Cu2CdSiSe2Te2 (C2), -2% axial strain in the [001] direction | PET-OMAD-S (machine-learned potential) | energy difference ΔE with respect to the unstrained lattice 1.210 meV per atom | uniaxial stress (tension positive) -0.764 GPa
Hf2NbS3Te3 (P3m1), (0001) in-plane biaxial strain of -3% | rev-vdW-DF2 (remark: doubtful) | energy difference ΔE with respect to the unstrained lattice 17.83 meV per atom
CdSn5Te6 (C2/m), (001) in-plane biaxial strain of +2% | BEEF-vdW | energy difference ΔE with respect to the unstrained lattice 4.363 meV per atom | mean in-plane stress (negative in compression) 1.041 GPa
Si2CN4 (Aea2), (010) in-plane biaxial strain of -1.5% | PET-OMat-S (machine-learned potential) | energy difference ΔE with respect to the unstrained lattice 3.699 meV per atom | mean in-plane stress (negative in compression) -2.897 GPa
ordered Mg0.25Hg0.75S0.625Se0.375 (P3m1), (11-20) biaxial strain, ε_∥ = +2.4%, ε_⊥ = 0 | MACE-MPA-0+D3(BJ) (machine-learned potential) | energy difference ΔE with respect to the unstrained lattice 10.17 meV per atom | mean in-plane stress (negative in compression) 2.453 GPa
Sn4Ge5Si5 (R3m), +1% biaxial strain in the (0001) plane | vdW-DF2 | energy difference ΔE with respect to the unstrained lattice 1.715 meV per atom | mean in-plane stress (negative in compression) 1.036 GPa
Ag2CuAl5 (Cmmm), (010) in-plane biaxial strain of -1.5% | EAM (force field) | energy difference ΔE with respect to the unstrained lattice 2.716 meV per atom | mean in-plane stress (negative in compression) -1.827 GPa
FeTi2Ga2 (P4/mbm), (001) biaxial strain, ε_∥ = +3%, ε_⊥ = 0 | PET-OMat-S (machine-learned potential) | energy difference ΔE with respect to the unstrained lattice 20.02 meV per atom | mean in-plane stress (negative in compression) 6.683 GPa
Mg2Al2Se5 (P-3m1), [1-100], [0001] shear strain component = +4.5% | PET-OMat-S+D3(BJ) (machine-learned potential) | energy difference ΔE with respect to the unstrained lattice 0.955 meV per atom | shear stress τ 0.234 GPa
indium nitride, [11-20], [1-100] shear strain component = +4.5% | GFN1-xTB (tight binding) | energy difference ΔE with respect to the unstrained lattice 3.385 meV per atom | shear stress τ 1.380 GPa
Co2Pd6Ni (Fmmm), +1.5% biaxial strain in the (001) plane, other dimensions held | MACE-MPA-0 (machine-learned potential) | energy difference ΔE with respect to the unstrained lattice 7.152 meV per atom | mean in-plane stress (negative in compression) 5.189 GPa
Ca2AuO2Cl (R-3m), (0001) biaxial strain, ε_∥ = +2%, ε_⊥ = 0 | MACE-MPA-0+D3(BJ) (machine-learned potential) | energy difference ΔE with respect to the unstrained lattice 7.314 meV per atom | mean in-plane stress (negative in compression) 2.979 GPa
ScAg5 (C2/m), (010) in-plane biaxial strain of -1% | PET-MAD-S 1.6 (machine-learned potential) | energy difference ΔE with respect to the unstrained lattice 0.737 meV per atom | mean in-plane stress (negative in compression) -0.728 GPa
CuGaSi2O6 (R3), (0001) in-plane biaxial strain of +1% | DFT-PBEsol | energy difference ΔE with respect to the unstrained lattice 2.414 meV per atom | mean in-plane stress (negative in compression) 5.026 GPa
copper cadmium tin selenide (Pmm2), [001], [010] shear strain component = +3% | PET-OMat-S (machine-learned potential) | energy difference ΔE with respect to the unstrained lattice 1.942 meV per atom | shear stress τ 0.813 GPa
SC16 gallium arsenide (Pa-3), -1.5% axial strain in the [111] direction | N12 | energy difference ΔE with respect to the unstrained lattice 1.797 meV per atom | uniaxial stress (tension positive) -1.702 GPa